Simulation summary

crystal & system & method & remark & quadrupole coupling C_Q of ⁶⁷Zn [MHz] & field-gradient asymmetry η \\
\hline
amorphous InGaZnO₄ quenched at 3 K/ps & Zn atom (neighbours O at 1.93, 1.94 and 1.97 Å; H at 1.69 Å; nearest metal Zn at 2.79 Å; 1.69 Å from the defect) at an O vacancy holding one H (charge +1; as H on metal; the missing O was bonded to 1 In, 1 Ga and 1 Zn; nearest metals In at 1.7 Å, Ga at 2.1 Å, Zn at 2.2 Å, Zn at 2.8 Å and Ga at 3.0 Å) & HSE06 on r²SCAN geometries & such values missed their lab check; a learned potential made the glass; the sign means little, as η is near 1 & -9.7 & 0.93 \\